SiO2 on Si(001) (model 3), Si atom (bonded to 1 F at 1.58 Å and 3 O at 1.60 to 1.62 Å; bonded to the added F; 3.6 Å into the amorphous SiO2 from the interface) at a Si dangling bond (backed by three O) with added F (charge 0; 3.9 Å into the amorphous SiO2 from the interface) in a stack | r²SCAN ΔSCF on HSE06 geometries (remark: atoms' shifts narrowly missed their lab check; one small model of the interface; the frozen core made Si's shifts 12% too large in test molecules) | ΔE_B(Si 2p) relative to the same atom in the defect-free system: 0.89 eV